Calculated properties

| Compound | Space group | System | Method | Remark | Result |
|---|---|---|---|---|---|
| Cu1 Ti5 | Cmmm, #65 | - | PBEsol | - | near-Fermi-level density of states (DOS, window half-width ≈ 0.4 eV) 1.460 states/eV per atom |
| (100)-oriented Li2 Ra1 Se4 Sn1 surface | I-42m, #121 | 7.1 Å film | r2SCAN | - | electron affinity 3.66 eV |
| Ir7Co | Fm-3m | Rh substituting for Co, 1 in 4 | r2SCAN | doubtful | total spin moment m$_{s}$ of the cell 9.798 μB |
| Fe4 Ti3 V1 | P4/mmm, #123 | substitutional Mo impurity at the Fe site (8-fold site), 1 in 16 | r2SCAN | doubtful | near-Fermi-level density of states (DOS, window half-width ≈ 0.4 eV) 0.664 states/eV per atom; electron spin polarization in an energy window around E$_{F}$ -10.31 %; total spin moment m$_{s}$ of the cell 8.905 μB; largest on-site spin moment 2.317 μB |
| Ga3 Ge2 Ru1 Y3 | P-62m, #189 | - | r2SCAN | - | V/N 19.7 A^3/atom |
| Hf3AuN | Pm-3m | neutral Au vacancy, 40-atom cell, from the pure elements | LDA | doubtful: it includes the strain energy of another functional's geometry | E$_{form}$ 4.96 eV |
| Bi3 Ga3 Y10 | P-62m, #189 | substitutional Sc impurity at the Y site (next to 3 Bi, 2 Ga and 10 Y), 1 in 20 | PBEsol | - | near-Fermi-level density of states (DOS, window half-width ≈ 0.4 eV) 0.794 states/eV per atom |
| Cu6 In1 Sn1 | P-6m2, #187 | substitutional Zn impurity at the Cu site (site 2 of 2), 1 in 18 | r2SCAN | - | unit-cell parameter a 5.479 Å; unit cell dimension c 4.289 Å; mean distance between the dopant and its 12 nearest neighbours 2.720 Å; volume change per atom 1.028 % |